DFT results

amorphous HfO2 with 6.7×10¹⁴ OH/cm², reaction Hf(MeCp)2Me(OMe) → Hf(MeCp)2(OMe)* + Me* (Hf(MeCp)2Me(OMe) = methoxo(methyl)bis(methylcyclopentadienyl)hafnium), surface cell area 1.19 nm², p = 10 Pa by transition-state theory on optB88-vdW//r2SCAN+rVV10 (remark: r2SCAN+rVV10 missed its lab check on sticking probabilities; a lower path may exist; one patch of a glass that a learned potential made; other bonds change too; with estimated vibrations) → log10 of the rate constant of the reaction from the adsorbed state in s⁻¹ (250 °C) -6.0
amorphous SiO2 with 4.1 OH per nm², reaction O-[C3H9Si]* + InCp → O-In* + [C3H9Si]C5H5 (InCp = (cyclopentadienyl)indium) at a full inhibitor layer of (dimethylamino)trimethylsilane (bound by SiMe3(NMe2) + H* → SiC3H9* + C2H7N; 2.8 per nm²), less one molecule per cell,, 1.45 nm² cell, gas at 10 Pa by transition-state theory on HSE06-D3(BJ)//r2SCAN+rVV10 (remark: not checked against measurements; one patch of a glass that a learned potential made; the slab has a lower form; with estimated vibrations) → log10 of the rate constant of the reaction from the adsorbed state in s⁻¹ (250 °C) -12.8
a-Si3N4 slab terminated by NH2 (4.3 nm⁻²) and NH (4.3 nm⁻²), reaction N-[C3H7Cl2Si]* + Ru(EtCp)2 → N-Ru(EtCp)* + [C3H7Cl2Si]EtCp (Ru(EtCp)2 = bis(ethylcyclopentadienyl)ruthenium) at a full inhibitor layer of trichloro(propyl)silane (bound by Si(nPr)Cl3 + H* → SiC3H7Cl2* + HCl; 2.6 per nm²), less one molecule per cell,, surface cell area 1.16 nm², p = 10 Pa by transition-state theory on ωB97M-V//r2SCAN+rVV10 (remark: not checked against measurements; a spectator ligand has slipped on or left its metal; from a constrained structure, not a true saddle; its edge-sharing tetrahedra may be unusually reactive; one patch of a glass that a learned potential made; the slab has a lower form; with estimated vibrations) → log10 of the rate constant of the reaction from the adsorbed state in s⁻¹ (250 °C) -26.6
amorphous Al2O3 with 7.2×10¹⁴ OH/cm², reaction Hf(MeCp)2Me(OMe) → Hf(MeCp)2(OMe)* + Me* (Hf(MeCp)2Me(OMe) = methoxo(methyl)bis(methylcyclopentadienyl)hafnium), surface cell area 2.22 nm², p = 10 Pa by transition-state theory on optB88-vdW//r2SCAN+rVV10 (remark: r2SCAN+rVV10 missed its lab check on sticking probabilities; includes a rearrangement of the surface; one patch of a glass that a learned potential made; the slab has a lower form; with estimated vibrations) → log10 of the rate constant of the reaction from the adsorbed state in s⁻¹ (250 °C) 2.4